{"formula": "Y3Ir7B2", "sg": "C2/m", "xc": "HSE06", "electronic density of states near the Fermi level (within about 0.4 eV) [states/eV per atom]": 0.584}
{"formula": "Si7C3", "sg": "I-4m2", "case": "neutral carbon vacancy (site 2 of 2), 50-atom cell", "xc": "GFN1-xTB (tight binding)", "electronic density of states near the Fermi level (within about 0.4 eV) [states/eV per atom]": 0.118}
{"formula": "Cr3Mn3Te8", "sg": "R-3m", "case": "phosphorus substituting for tellurium (next to 3 Cr and 1 Mn), 1 in 16", "xc": "r2SCAN", "electronic density of states near the Fermi level (within about 0.4 eV) [states/eV per atom]": 0.232, "spin polarization around the Fermi energy [%]": 99.15, "net spin magnetic moment per cell [μ_B]": 45, "maximum atom-resolved spin moment [μ_B]": 4.381}
{"formula": "Hf2Se3", "sg": "R-3", "xc": "LDA", "electronic density of states near the Fermi level (within about 0.4 eV) [states/eV per atom]": 0.429}
{"formula": "Mg3Y3Ir2Zn", "sg": "P31m", "case": "La substituting for Y, 1 in 9", "xc": "vdW-DF-cx", "electronic density of states near the Fermi level (within about 0.4 eV) [states/eV per atom]": 0.638}
{"formula": "CrRh7", "sg": "Fm-3m", "xc": "HSE06", "electronic density of states near the Fermi level (within about 0.4 eV) [states/eV per atom]": 0.740, "spin polarization around the Fermi energy [%]": 11.68, "maximum atom-resolved spin moment [μ_B]": 3.329}
{"formula": "1T-titanium diselenide", "sg": "P-3m1", "case": "lead substituting for titanium, 1 in 9", "xc": "r2SCAN", "electronic density of states near the Fermi level (within about 0.4 eV) [states/eV per atom]": 0.298}
{"formula": "PdCoO2 delafossite", "xc": "N12", "electronic density of states near the Fermi level (within about 0.4 eV) [states/eV per atom]": 0.263}